BAs [F-43m], in hydrostatic tension by r2SCAN meta-GGA => hydrostatic stress σh (tension positive) at 0.8% average linear strain 3.18 GPa, hydrostatic stress σh (tension positive) at 2% average linear strain 7.35 GPa, hydrostatic stress σh (tension positive) at 4% average linear strain 12.9 GPa, hydrostatic stress σh (tension positive) at 6% average linear strain 17.0 GPa, hydrostatic stress σh (tension positive) at 8% average linear strain 19.9 GPa, hydrostatic stress σh (tension positive) at 10% average linear strain 21.9 GPa